First-principles data

P2H [C2/m] | r2SCAN+rVV10 | DOS effective mass md* of the conduction band 0.82 m₀ | effective DOS Nc (T = 300 K) 1.9e+19 cm⁻³ | energy separation to the next conduction band 0.34 eV | hole effective mass mp* 0.51 m₀ | hole DOS effective mass 0.58 m₀ | valence-band effective DOS at 300 K 1.1e+19 cm⁻³
K3Bi2ScSe6 [C2/m] | r2SCAN+rVV10 | first-neighbor distance r(Sc–Se) 2.76 Å | first-neighbor distance r(Bi–Se) 2.94 Å | first-neighbor distance r(K–Se) 3.22 Å
Ho3Co2Ge4 [C2/m] | DFT-r2SCAN | modulus of elasticity in shear 61.8 GPa | Young's modulus of elasticity 154 GPa | Poisson coefficient 0.25 | mass per unit volume 9.05 g/cm^3 | bulk modulus (K) 101 GPa | universal elastic anisotropy index 0.53
BaCu2In3 [P6/mmm] | DFT-r2SCAN | formation energy per atom -0.3 eV/atom
SrPbTe2 [P4/mmm] | r2SCAN+rVV10 | Pugh's ratio B/G 1.78 | longitudinal sound velocity vL 3.33 km/s | vt 1.89 km/s | average elastic wave velocity vm 2.10 km/s | θ_Debye 190 K | minimum lattice thermal conductivity 0.36 W/m·K
W3MnIr4 [I4/mmm], 193Ir Mössbauer spectrum | DFT-r2SCAN | Ir Mössbauer isomer shift with respect to iridium metal 0.80 mm/s
marcasite-type MnSb2 | DFT-r2SCAN | bulk modulus B 54 GPa
Gd3Ru [Pnma], 99Ru Mössbauer spectrum | DFT-r2SCAN | Ru Mössbauer isomer shift with respect to ruthenium metal 0.28 mm/s | signed quadrupole coupling constant (QCC) of Ru 0.46 mm/s | Vzz(Ru) 5.90 ×10²¹ V/m² | asymmetry parameter of the electric field gradient at Ru 0.73
PaNpPu2S4 [P2/m] | DFT-r2SCAN | modulus of the Pa atomic spin moment with SO coupling 0.37 Bohr magnetons | modulus of the Np atomic spin moment with SO coupling 3.49 Bohr magnetons | modulus of the Pu atomic spin moment with SO coupling 4.66 Bohr magnetons | total ms (with SOC) 3.59 μB per formula unit
Ho2Cu2O2SeS [P4mm] | DFT-r2SCAN | splitting of the top two valence bands 0.00 eV
C13H9ClN2O2 [P21] | r2SCAN+rVV10 | formation energy per atom -0.1 eV/atom
NbZn13 [C2/m] | DFT-r2SCAN | mean net atomic charge of Nb from Bader analysis 0.61 e | mean net atomic charge of Zn from Bader analysis -0.05 e